Q: What does ωB97X-D3(BJ) give for the transition state of the gas-phase reaction MoCp2 + SiH(OSiH3)3 → MoH(Si(OSiH3)3)Cp2 (singlet path; second reactant: a molecular model of a hydride; surface modeled: silica) (remark: spin-contaminated)?
A: The breaking H–Si bond length is 1.48 Å, the bond order (Mayer) of the H–Si bond undergoing cleavage is 0.89, the bond-forming Mo···H distance is 2.46 Å, the forming-bond Mo-H Mayer BO is 0.09, the bond-forming Mo···Si distance is 3.59 Å and the forming-bond Mo-Si Mayer BO is 0.10.